* BaYOsO6 (P312): r2SCAN minimum Os–O interatomic distance 1.89 angstrom, minimum Y–O interatomic distance 2.24 angstrom, minimum Ba–O interatomic distance 2.70 angstrom
* RbBiHgCl6 (P-31c): r2SCAN+rVV10 minimum Hg–Cl interatomic distance 2.68 angstrom, minimum Bi–Cl interatomic distance 2.72 angstrom, minimum Rb–Cl interatomic distance 3.24 angstrom
* La2Ag4Ga3Al (P-4m2, No. 115): r2SCAN minimum Ag–Ga interatomic distance 2.56 angstrom, minimum Ag–Al interatomic distance 2.62 angstrom, minimum La–Ga interatomic distance 3.36 angstrom
* Tl2CuInF6 (Fm-3m): r2SCAN minimum In–F interatomic distance 2.10 angstrom, minimum Cu–F interatomic distance 2.18 angstrom, minimum Tl–F interatomic distance 3.03 angstrom
* Sc6Ni16Ge7 (Fm-3m): r2SCAN minimum Ni–Ge interatomic distance 2.36 angstrom, minimum Sc–Ni interatomic distance 2.75 angstrom
* LaScNi17 (R3m): r2SCAN smallest nickel–nickel separation d_min 2.33 angstrom, minimum Sc–Ni interatomic distance 2.78 angstrom, minimum La–Ni interatomic distance 2.95 angstrom
* C12H11Cl2N3Zn (P-1): r2SCAN+rVV10 minimum N–H interatomic distance 1.01 angstrom, minimum C–H interatomic distance 1.08 angstrom, minimum C–N interatomic distance 1.30 angstrom, minimum Zn–N interatomic distance 2.03 angstrom, minimum Zn–Cl interatomic distance 2.20 angstrom
* Ba2Pt5Au5 (Pmmm, No. 47): r2SCAN minimum Pt–Au interatomic distance 2.76 angstrom, smallest gold–gold separation d_min 2.82 angstrom, minimum Ba–Au interatomic distance 3.20 angstrom
* Tl2PmYSe4 (P2/m, No. 10): r2SCAN+rVV10 minimum Y–Se interatomic distance 2.88 angstrom, minimum Pm–Se interatomic distance 2.93 angstrom, minimum Tl–Se interatomic distance 3.27 angstrom
* TlFe(SO4)2 (R-3): r2SCAN+U minimum S–O interatomic distance 1.46 angstrom, minimum Fe–O interatomic distance 2.01 angstrom, minimum Tl–O interatomic distance 2.97 angstrom
* CrPd5Cu2 (Pbam, No. 55): r2SCAN minimum Cr–Pd interatomic distance 2.60 angstrom, minimum Pd–Cu interatomic distance 2.65 angstrom
* TiMn6Al6 (Imm2): r2SCAN smallest manganese–manganese separation d_min 2.46 angstrom, minimum Mn–Al interatomic distance 2.57 angstrom, minimum Ti–Al interatomic distance 2.85 angstrom
* CsPuO2(CO3) (P63/mmc, No. 194): r2SCAN+U minimum C–O interatomic distance 1.28 angstrom, minimum Pu–O interatomic distance 1.80 angstrom, minimum Cs–O interatomic distance 3.19 angstrom
* YInS3 (P21/m, No. 11): r2SCAN+rVV10 minimum In–S interatomic distance 2.40 angstrom, minimum Y–S interatomic distance 2.68 angstrom
* LaCu4P3 (P4/mmm, No. 123): r2SCAN minimum Cu–P interatomic distance 2.33 angstrom, minimum La–P interatomic distance 3.14 angstrom
* Mg3Pt12Si (P4/mmm, No. 123): r2SCAN smallest platinum–platinum separation d_min 2.72 angstrom, minimum Pt–Si interatomic distance 2.72 angstrom, minimum Mg–Pt interatomic distance 2.77 angstrom
* La10Ge3Se7 (C2/m, No. 12): r2SCAN+rVV10 minimum La–Ge interatomic distance 3.02 angstrom, minimum La–Se interatomic distance 3.06 angstrom
* RbAgFe2Cl8 (C2/m, No. 12): r2SCAN+U+rVV10 minimum Fe–Cl interatomic distance 2.20 angstrom, minimum Ag–Cl interatomic distance 2.63 angstrom, minimum Rb–Cl interatomic distance 3.28 angstrom
* Cr2CoB2 (P4/mbm, No. 127): r2SCAN smallest boron–boron separation d_min 1.79 angstrom, minimum Co–B interatomic distance 2.20 angstrom, minimum Cr–B interatomic distance 2.20 angstrom
* C7H12AgBrN2O7S (P-1, No. 2): r2SCAN+rVV10 minimum C–Br interatomic distance 1.90 angstrom, minimum Ag–N interatomic distance 2.15 angstrom
* Ca5Ti2N6 (P-1, No. 2): r2SCAN minimum Ti–N interatomic distance 1.85 angstrom, minimum Ca–N interatomic distance 2.27 angstrom
* LaAg2F11 (Ibam, No. 72): r2SCAN smallest fluorine–fluorine separation d_min 1.72 angstrom, minimum Ag–F interatomic distance 1.93 angstrom, minimum La–F interatomic distance 2.39 angstrom
* Mg2TiRh3 (P4/mmm): r2SCAN minimum Ti–Rh interatomic distance 2.62 angstrom, minimum Mg–Rh interatomic distance 2.65 angstrom
* La3Zn4Si2 (C2/m): r2SCAN minimum Zn–Si interatomic distance 2.49 angstrom, minimum La–Zn interatomic distance 3.15 angstrom
* BaAg2CuF8 (I-4): r2SCAN minimum Cu–F interatomic distance 1.90 angstrom, minimum Ag–F interatomic distance 1.94 angstrom, minimum Ba–F interatomic distance 2.67 angstrom
* RbNpCl4 (C2/c): r2SCAN+rVV10 minimum Np–Cl interatomic distance 2.84 angstrom, minimum Rb–Cl interatomic distance 3.30 angstrom
* Cs2LiIrH6 (P-3m1, No. 164): r2SCAN minimum Ir–H interatomic distance 1.68 angstrom, minimum Li–H interatomic distance 2.04 angstrom, minimum Cs–H interatomic distance 3.18 angstrom
* DyMoC2 (Pnma, No. 62): r2SCAN minimum Mo–C interatomic distance 2.02 angstrom, minimum Dy–C interatomic distance 2.45 angstrom
* RbLi2PuCl6 (R-3, No. 148): r2SCAN+rVV10 minimum Li–Cl interatomic distance 2.53 angstrom, minimum Pu–Cl interatomic distance 2.72 angstrom, minimum Rb–Cl interatomic distance 3.26 angstrom
* TlPbFe2I8 (P1, No. 1): r2SCAN+U+rVV10 minimum Fe–I interatomic distance 2.54 angstrom, minimum Pb–I interatomic distance 3.12 angstrom, minimum Tl–I interatomic distance 3.37 angstrom
* KThP3O10 (P212121): r2SCAN minimum P–O interatomic distance 1.50 angstrom, minimum Th–O interatomic distance 2.36 angstrom, minimum K–O interatomic distance 2.82 angstrom
* rubidium ferrate (Pnma, No. 62): r2SCAN+U minimum Fe–O interatomic distance 1.64 angstrom, minimum Rb–O interatomic distance 2.84 angstrom